Computed values

amorphous In-Ga-Zn-O (In:Ga:Zn = 2:3:1), O atom (bonded to 2 In and 1 Ga; 2.52 Å from the defect) at interstitial H (charge +1; as a hydroxyl; nearest metals Ga at 2.4 Å, Zn at 2.8 Å, In at 2.8 Å, In at 3.4 Å and In at 3.5 Å); r2SCAN (remark: not checked against measurements; a learned potential made the glass; without the cell's charged background, about 0.2 eV higher per unit of positive charge; with the core hole its sign may differ); initial-state O 1s binding-energy shift (relative to its element's mean in the defect-free film): -0.27 eV; initial-state O 1s binding-energy shift (relative to the same atom without the defect): 0.23 eV
indium gallium zinc oxide [R3m, rhombohedral], Ga-site Cr, ordered structure, charge state +1, 2 unpaired electrons, phonon-carrier scattering neglected, defect concentration 1×10²⁰ cm⁻³, directionally averaged; HSE06 (partly with r2SCAN force constants) + T-matrix and Boltzmann transport (remark: the same calculation in r2SCAN missed its lab check on dopants that give free carriers; leaves out scattering by the defect's spin or reorientation; the real, disordered material conducts heat much less well); lattice thermal conductivity at 300 K (with only the defect's mass change): 25.3 W/(m K)
gas-phase DEA reaction e⁻ + NiH → Ni⁻ + H; ωB97M-V//ωB97X-D3(BJ) (remark: not checked against measurements; the double hybrid and the other functionals disagree); thermochemical threshold energy at 0 K: 1.91 eV
amorphous SiO2 with a surface OH density of 4.1 nm⁻², band of the symmetric Si-O stretch of O bonded to C and Si (mixed with the skeletal bend at Si bonded to C and three O; one mode per cell) at the reacting site after the step O-H* + SiPh(OMe)3 → O-SiPh(OMe)2* + MeOH, A_cell = 1.5 nm²; rev-vdW-DF2 (remark: such values missed their lab check in r2SCAN+rVV10; one small patch, and a learned potential made the glass; the product may have lower forms); harmonic wavenumber: 755 cm-1